Computed values

Crystal & Space group & System & Method & Work function [eV] \\
\hline
Heusler ScPd2Sn & Fm-3m & (110) surface & r2SCAN & 4.00 \\
NdRuGe & P4/nmm & (001) surface & r2SCAN & 2.39 \\
monoclinic Ti$_{5}$Fe$_{2}$Ru$_{8}$Sn$_{2}$Si$_{3}$(22-3) & C2/m & non-spin-polarized & r2SCAN+rVV10 & 4.46 \\
tetragonal zirconium sesquioxide(100) & P-4m2 & - & r2SCAN & 3.07 \\
hexagonal AuReN$_{2}$(10-12) & P6$_{3}$/mmc & - & PBEsol & 5.24 \\
cubic RhSnSb(110) & F-43m & - & r2SCAN & 4.56 \\
hexagonal Zr$_{4}$C$_{3}$As(10-12) & P6$_{3}$/mmc & - & r2SCAN & 3.44 \\
Pd2GeSi & Pmc21 & (110) surface & r2SCAN & 4.71 \\
hexagonal NaHfS$_{2}$(10-10) & P6$_{3}$/mmc & - & r2SCAN & 2.49 \\
SrPd2As2 & I4/mmm & (105) surface & r2SCAN & 3.32 \\
tetragonal K$_{4}$Nb$_{6}$O$_{13}$(001) & I4/mmm & - & r2SCAN & 2.49 \\
cubic Mg$_{3}$Cu$_{2}$(210) & P4$_{1}$32 & - & r2SCAN & 3.56 \\
orthorhombic ThNiGe$_{2}$(131) & Cmcm & non-spin-polarized & r2SCAN & 3.88 \\
trigonal Mo$_{2}$N$_{3}$(0001) & P-3m1 & - & r2SCAN+rVV10 & 7.06 \\
tetragonal FeCoBe$_{2}$(112) & I4/mmm & - & r2SCAN & 5.05 \\
rhombohedral Pt$_{3}$Te$_{8}$(11-20) & R-3 & - & r2SCAN+rVV10 & 4.68 \\
CaCu5-type ThFe$_{5}$(30-31) & - & - & r2SCAN & 3.62 \\
rhombohedral Ti$_{2}$MoTe$_{2}$S$_{4}$(0001) & R-3m & - & r2SCAN+rVV10 & 5.92 \\
VFeSn & F-43m & (100) surface & r2SCAN & 3.77 \\
orthorhombic Pd$_{5}$Cu$_{2}$Ge(100) & Pbam & - & r2SCAN & 4.60 \\
cubic perovskite SrTaO3 & Pm-3m & (100) surface & r2SCAN+rVV10 & 2.57 \\
rhombohedral CdSn$_{2}$As$_{2}$(0001) & R-3m & - & r2SCAN+rVV10 & 4.48 \\
CoSn-type RhPb(10-12) & - & - & r2SCAN+rVV10 & 4.36 \\
monoclinic TaW$_{2}$Mo(111) & C2/m & - & r2SCAN & 4.32 \\